First-principles data

Y_Hf–V_O complex at the 180° (100) domain wall in orthorhombic Pca2_1 HfO2, with the tetragonal pattern reversed and the polar layers in register, charge +1, defect at (0, 0, 0) and (-0.25, -0.25, -0.25) of the non-polar parent's cell, 3-fold O site, one defect per 51 Å² of wall by HSE06 on r2SCAN+rVV10 geometries (remark: not checked against measurements; the defect changes its form as the wall passes; uncorrected for its images' field, which can attract the wall) → unsigned energy difference of the defect between the two domains 0.743 eV
HfHNCl(ads) → HfHCl(ads) + N(ads) on HfN(100) (Hf/N termination) by optB88-vdW//rev-vdW-DF2 (remark: this method puts whole depositions too far uphill) → reaction energy with each species adsorbed separately 2.47 eV
amorphous In2O3, In atom (bonded to 6 O at 2.12 to 2.33 Å), defect-free, quenched sample 5 by HSE06 on r2SCAN geometries (remark: such values missed their lab check, which had only other elements; a learned potential made the glass) → QCC C_Q for In-115 129 MHz
B1-phase ZnO with Na occupying 16.7% and Y occupying 16.7% of cation sites, stress-free, one quasi-random Zn32Na8Y8O48 cell by HSE06 on r2SCAN+rVV10 geometries (remark: this method missed its lab check) → calculated bandgap (counting any defect levels) 3.38 eV
rock-salt MgO:(Al,N) with 1 Al_Mg and 1 N_O in 16 formula units, lowest arrangement found, stress-free, space group I4mm, pseudocubic axes a ≤ b ≤ c by DFT-LDA (remark: the same calculation in r2SCAN+rVV10 missed its lab check) → soft-mode frequency along the a axis 231 cm⁻¹, frequency of the b-polarised soft phonon 372 cm⁻¹, c-axis soft-mode frequency 372 cm⁻¹, soft-mode dielectric strength normalised to the sum over all polar phonons (E ∥ a) 0.18, fraction of the b-axis ionic permittivity due to the soft mode 0.30, soft-mode share of the c-axis lattice permittivity 0.30
non-crystalline In-Ga oxide of metal composition In:Ga = 1:5, H atom (neighbours Ga at 1.63 Å (which has 3 O), In at 2.36 Å (5 O); nearest O at 2.60 and 2.65 Å) at an O vacancy holding one H (charge 0; as H on metal; the missing O was bonded to 1 In and 2 Ga; nearest metals Ga at 1.8 Å, Ga at 2.2 Å, In at 2.2 Å, Ga at 2.9 Å and Ga at 3.3 Å) by r2SCAN meta-GGA (remark: not checked against measurements; a learned potential made the glass; it may ionize in a larger cell; this form is never the stable one in HSE06) → isotropic ¹H HFCC 4.3 MHz, A_min(¹H) (hyperfine principal value of smallest magnitude) 3.2 MHz, ¹H hyperfine interaction along the principal axis of second-strongest coupling 3.4 MHz, ¹H HFCC (largest-magnitude principal component) 6.3 MHz
fluorinated monoclinic HfO2(-111), with 18.3 F per nm², Cl atom (bonded to Ti, and to Hf of the surface) of intact adsorbed TiCl4, coverage 0.76 per nm² by HSE06 ΔSCF on r2SCAN+rVV10 geometries (remark: not checked against measurements; the surface is metastable, as it has a lower form; partly dissociated, with a bond stretched by over 18%; a bond of the surface opens) → chemical shift ΔEb of the chlorine 2p3/2 binding energy relative to chlorine bonded to titanium in TiCl4 vapour -0.61 eV
gallium mononitride, Ga-site Ca next to N-site As, charge 0, spin 1/2, about C3v symmetry, nucleus: Ga with 4 N at 1.94 to 1.95 Å, 4.52 Å from the atom with the most spin, mean of 6 alike by DD-PBE0 on HSE06 geometries → ⁶⁹Ga nuclear quadrupole coupling eQV_zz/h 3.34 MHz, spin density integrated over the atom's Voronoi cell 0.002 electrons